First-principles data

| formula | space group | case | theory | remark | result |
|---|---|---|---|---|---|
| gas-phase dissociative electron attachment e⁻ + TeMe(OtBu) → Te(OtBu)⁻ + CH3 | - | - | r2SCAN-D4//ωB97X-D3(BJ) | not checked against measurements | 0 K thermochemical threshold energy 0.27 eV |
| amorphous As$_{2}$Se$_{3}$ network | - | reaction As-Se + NH3 → As-NH2 + H-Se of one molecule with one As-Se bond, at one 2.5 Å bond picked as typical, with the attacked As bonded to 3 Se, and the leaving Se to 2 As at an angle of 88° to the bond, before the molecule comes | r2SCAN+rVV10 | a learned potential made the glass | Bader charge on the attacked As atom 0.56 e; Bader charge of the leaving selenium -0.36 e |
| c-Si | - | ($\mathrm{Ga_{Si}}$ + $\mathrm{Sn_{Si}}$) complex, net spin 1 μB at charge 0 and 0 μB at charge -1 | DD-r2SCAN | the pair isn't bound at some charges | trap level E$_{t}$ − E$_{v}$ (0/-) 0.21 eV; trap depth E$_{c}$ − E$_{t}$ (0/-) 0.94 eV |
| amorphous GaZnO_x (Ga/Zn = 5/1) | - | O vacancy with one H 2.5 Å away (charge 0; as H on metal; the missing O was bonded to 2 Ga and 1 Zn; the metals nearest to the vacant site are Ga at 1.7 Å, Ga at 1.8 Å, Zn at 2.4 Å, Ga at 2.9 Å and Ga at 3.1 Å) | HSE06 on r2SCAN geometries | not checked against measurements; a learned potential made the glass; this form is never the stable one in HSE06 | overall ESR hyperfine broadening from In, Ga and H nuclei (standard deviation σ) 50.3 mT; RMS field spread σ$_{B}$ of the whole In, Ga and H EPR hyperfine pattern about its center of gravity (largest single-nucleus contribution excluded) 21.5 mT; fractional spin participation ratio in a supercell of approximately 170 atoms 0.040 |
| amorphous In-Ga oxide (In:Ga = 1:1) | - | O atom (bonded to 1 In and 2 Ga; 3.50 Å from the defect) at interstitial H (charge +1; as a hydroxyl; nearest metals Ga at 2.4 Å, Ga at 2.7 Å, In at 2.8 Å, In at 2.8 Å and In at 2.8 Å) | HSE06 on r2SCAN geometries | such values missed their lab check; a learned potential made the glass | ¹⁷O quadrupolar coupling constant C_Q 5.43 MHz |
| decomposition of surface-bound HCHO to surface-bound CH$_{2}$ and O on Ir(111) with 7.8 coadsorbed CO per nm² | - | 1.03 nm² cell | r2SCAN+rVV10//rev-vdW-DF2 | the same calculation in rev-vdW-DF2 missed its lab check on clean surfaces' barriers; the layer rearranges into a higher form than its reference, and a lower one may exist | E$_{TS}$ − E$_{IS}$, with the adsorbed reactant as initial state 1.14 eV; reverse activation barrier from the separately adsorbed products 1.11 eV; transition-state energy relative to the gas-phase reactant 0.19 eV; ΔE$_{TS}$ relative to the clean surface (gas-phase reference for both) 0.49 eV |
| second transition state in the aqueous oxidation of the Ge-Si bond of GeH2(OH)-SiH3 (a cluster model of SiGe) by H2O2 with HF | - | 3 further explicit waters, etchant at 1 mol/L, its parts already together, multistep oxidation; at this point: Ge-O forms, Si-O forms, Ge-Si breaks, O-O breaks and 2 H transfers | B3LYP-D4/C-PCM | - | germanium–silicon separation along the bond to the leaving group 3.227 angstrom; imaginary-mode frequency ν$_{i}$ (magnitude) 512 1/cm; forming Ge–O bond distance 2.499 angstrom; angle of the bond being formed to the leaving-group bond 80 deg |
| homogeneous gas reaction RuCl2(CO)3 + SiCl2 → Ru(SiCl3)Cl(CO)3 (bond insertion) | - | - | ωB97X-D3(BJ) | - | d(Ru–Cl) of the broken bond in the product 3.62 angstrom; product Mayer bond order for the broken ruthenium–chlorine bond 0.04; newly formed Ru–Si bond distance in the product 2.28 angstrom; Ru–Si Mayer bond order in the product (new bond) 1.09; newly formed Si–Cl bond distance in the product 2.05 angstrom; Si–Cl Mayer bond order in the product (new bond) 1.18 |
| amorphous ZrSiO4 | - | one triplet O2 molecule, at one cell's lowest site, centred 2.52 Å from the nearest atom of the undisturbed glass, closest contact O to O 2.63 Å | rev-vdW-DF2 on r2SCAN+rVV10 geometries | not checked against measurements; a learned potential made the glass; bonds of the glass change; the search can miss sites where the gas takes an electron or reacts | ΔE$_{sol}$ (free gas → dissolved state, negative if exothermic) 0.26 eV |
| Sn at the Σ13 (31-40)[0001] symmetric tilt grain boundary in hcp Ru | - | one solute atom per 0.83 nm² | PBEsol | the same calculation in r2SCAN missed its lab check | solute segregation energy to the lowest-energy site from a substitutional site in bulk Ru (negative if bound) -1.22 eV |
| alpha-Al$_{2}$O$_{3}$ | R$\bar{3}$c | ($\mathrm{Cl_{O}}$ + $\mathrm{Ge_{Al}}$) complex, charge -1, spin 1/2, about C1 symmetry, nucleus: Al with 5 O at 1.80 to 1.99 Å and 1 Cl at 2.12 Å, 4.4 Å from the atom with the most spin | PBEsol on HSE06 geometries | - | e²qQ/h of ²⁷Al -4.75 MHz; local spin population from Voronoi analysis 0.008 electrons |
| diffusion of the pair of substitutional Mg and a vacancy on Cu sites in bulk θ-CuAl2 | - | - | r2SCAN | not checked against measurements; the defect's lowest form includes an antisite, and might come apart; a path might leave an antisite behind | diffusion barrier 1.11 eV |
| a free-standing (210) film of 8 cation layers cut from antipolar orthorhombic (Pbca) HfO2 | - | indexed on a 10.0 × 5.2 × 5.0 Å cell, with 6 H2O taken up on each face per 73 Å² cell | LDA on r2SCAN+rVV10 geometries | not checked against measurements | ΔE vs. bulk m-phase (P21/c) and free H$_{2}$O at 0 K -176.6 meV per cation; polymorph energy of the bulk from which the slab was cut, measured from the monoclinic (P21/c) bulk 28.9 meV per cation |
| the reaction AlH3F* → AlH2F* + H* on Al/Ru-terminated RuAl(110) | - | - | optB88-vdW//rev-vdW-DF2 | the same calculation in rev-vdW-DF2 missed its lab check; the barrier may be too low, as DFT didn't follow the whole path | E$_{TS}$ − E$_{IS}$, with the adsorbed reactant as initial state 0.08 eV |
| ZnTe | F-43m | Cl on Te's site next to interstitial H, charge 0, C2v symmetry, local vibrational mode: the 2nd highest of 4, a bend or wag of H across its bonds to Zn and Zn | RPBE at r2SCAN's lattice | - | harmonic vibrational frequency (64-site supercell, single k-point) 684 1/cm |
| amorphous Ga-Zn oxide (Ga:Zn = 1:2) | - | Zn atom (bonded to 3 O; to 4 O without the defect; 3.83 Å from the defect) at an O vacancy (charge 0; the missing O was bonded to 1 Ga and 3 Zn; nearest metals Zn at 1.4 Å, Zn at 1.8 Å, Zn at 1.8 Å, Ga at 3.2 Å and Zn at 3.2 Å) | LAK on r2SCAN geometries | such values missed their lab check; a learned potential made the glass; includes a lasting rearrangement of the glass; the sign means little, as η is near 1 | C_Q (e²qQ/h) of ⁶⁷Zn 48.9 MHz |
| H$_{2}$ adsorbed on the (111) surface of rhodium precovered with 1.9 hfac per nm² | - | 1.57 nm² cell, hfac: hexafluoroacetylacetonate | rev-vdW-DF2 | this method missed its lab check on clean surfaces; it may split as it lands; the clean surface's cell may differ in width | change in E$_{ads}$ with respect to the pristine surface (positive = less strongly bound) 0.03 eV |
| isolated Zr adatom at the A-type step (square microfacet) of Ti(0001) | - | - | transition-state theory on PBEsol | the same calculation in r2SCAN+rVV10 missed its lab check on barriers; the program warned about an electronic state | per-path rate constant for hopping along the foot of the step at 25 °C 3.1e+06 s⁻¹; per-path rate constant for hopping along the foot of the step at 100 °C 4.6e+07 s⁻¹; per-path rate constant for hopping along the foot of the step at 250 °C 1e+09 s⁻¹; per-path rate constant for hopping along the foot of the step at 400 °C 5.8e+09 s⁻¹ |
| amorphous SiBCN with 8 at.% H (Si$_{28}$B$_{24}$N$_{54}$C$_{8}$H$_{10}$ model) | - | reaction Si-C + CH3OH → Si-OCH3 + H-C of one molecule with one Si-C bond, at one 1.81 Å bond picked as typical, with the attacked Si bonded to 2 N and 2 C, and the leaving C to 2 B and 2 Si at angles of 81°, 104° and 132° to the bond, with the molecule beside it, before it reacts | r2SCAN+rVV10 | the glass is a bond-switching model | Si–C distance for the scissile bond (attacked to departing atom) 1.81 angstrom; distance of the molecule's oxygen atom from the attacked silicon atom 5.25 angstrom; interatomic distance between the reacting molecule's O and the migrating H 0.97 angstrom; leaving C–transferred H separation 5.64 angstrom |
| electron-impact ion-pair formation from gas-phase Ni(O$_{2}$CH)$_{2}$ yielding Ni(O$_{2}$CH)⁺ and O$_{2}$CH⁻ | - | - | CCSD(T)//ωB97X-D3(BJ) | not checked against measurements; a ground state's spin is unsure | 0 K thermochemical threshold energy 9.20 eV |
| w-AlN | - | $\mathrm{Na_{Al}}$, charge +1, spin 3/2, about C3v symmetry, nucleus: Al with 4 N at 1.87 to 1.88 Å, 1.88 Å from the atom with the most spin, mean of 6 alike | PBEsol on HSE06 geometries | the isotropic part lacks core polarization | ²⁷Al isotropic hyperfine coupling constant -7.30 MHz; ²⁷Al dipolar hyperfine coupling b (A$_{∥}$ = a$_{iso}$ + 2b) 0.26 MHz |
| amorphous InZnO_x (In/Zn = 5/1) | - | O atom (bonded to 4 In; 3.06 Å from the defect) at an O vacancy (charge 0; the missing O was bonded to 4 In; nearest metals In at 1.9 Å, In at 2.3 Å, In at 2.5 Å, In at 2.7 Å and Zn at 3.1 Å) | HSE06 on r2SCAN geometries | such values missed their lab check; a learned potential made the glass; it may ionize in a larger cell | ¹⁷O quadrupolar coupling constant C_Q 2.25 MHz |
| single Mn_Ti substitution 4.2 Å below the (100) surface of TiN | - | - | BEEF-vdW on rescaled rev-vdW-DF2 geometries | the same calculation in rev-vdW-DF2 missed its lab check on pure metals | substitutional formation energy referenced to a free Mn atom and solid Ti -0.16 eV |
| monoclinic ZrO$_{2}$ | - | $\mathrm{Ni_{Zr}}$, charge -1, spin 1/2, about C1 symmetry, nucleus: O with 3 Zr at 2.13 to 2.39 Å and 1 Ni at 2.19 Å, 2.19 Å from the atom with the most spin | r2SCAN on HSE06 geometries | - | C$_{Q}$(¹⁷O) -2.97 MHz; local spin population from Voronoi analysis -0.015 electrons |